Simulation summary

Within HSE12s, ordered In0.5Ga0.5Se (Pmma, #51) is found to have a calculated bandgap of 1.56 eV.